Calculated properties

At the r²SCAN level, a Ga atom (neighbours O at 1.80, 1.83 and 1.85 Å; H at 1.70 Å; nearest metal Ga at 3.03 Å; 1.7 Å from the defect) at an O vacancy holding one H (charge +1; as H on metal; the missing O was bonded to 1 In and 3 Ga; nearest metals Ga at 1.9 Å, Ga at 1.9 Å, Ga at 2.4 Å, In at 2.7 Å and Ga at 3.2 Å) in amorphous InGaO_x (In/Ga = 1/2) (remark: not checked against measurements; a learned potential made the glass; without the cell's charged background, about 0.2 eV higher per unit of positive charge; with the core hole its sign may differ) shows an initial-state Ga 1s binding-energy shift (relative to its element's mean in the defect-free film) of 0.15 eV and an initial-state Ga 1s binding-energy shift (relative to the same atom without the defect) of 0.36 eV.